Simulation summary

According to r2SCAN, O19 Pb4 Ta6 (space group #197) has a magnetic moment per atom of 0.00 μB/atom.

At the r2SCAN level, Au1 O3 V1 (space group #221) shows an average volume per atom of 10.8 Å³/atom.

At the r2SCAN level, the (11-20) surface of AlSb (space group P63mc) shows an ionization potential (IP) of 5.20 eV. In experiments on AlSb (phase not stated), the ionisation energy is 5.22 eV (photothreshold).

At the r2SCAN level, O1 Sr1 Te1 Zn1 (space group #186) shows a crystal density of 5.26 g/cc, an E_compound − E_competing phases of 25 meV/atom and a cohesive energy of 3.89 eV atom⁻¹.